DFT results

Calculations on a Zn atom (bonded to 4 O and 1 H; to 3 O without the defect; 2.02 Å from the defect) at an O vacancy holding one H (charge +1; as H on metal; the missing O was bonded to 1 Ga and 2 Zn; nearest metals Zn at 1.9 Å, Zn at 2.1 Å, Ga at 2.1 Å, Zn at 2.8 Å and In at 3.3 Å) in amorphous InGaZnO4 with HSE06 on r²SCAN geometries (remark: such values missed their lab check; a learned potential made the glass; includes a lasting rearrangement of the glass) yield a zinc-67 quadrupolar coupling C_Q of 18.1 MHz.